DFT results

Task: estimate the LDA result for the Au2Ni(001) surface in C2/m (13.4 Å film).
Answer: work function Φ 5.01 eV

Task: estimate the r²SCAN result for the D019 SnTi3(10-10) surface in P63/mmc (15.2 Å film).
Answer: work function Φ 4.32 eV

Q: What does HSE06 give for a film, in (11-20) orientation, of AgAl2Au2Sr (about 9 Å thick, with Li for the outermost Ag)?
A: The work function Φ is 3.81 eV.

Q: What does PBEsol give for the (100) surface of TlSbO4 in Cmmm (10.3 Å film)?
A: The work function Φ is 7.01 eV.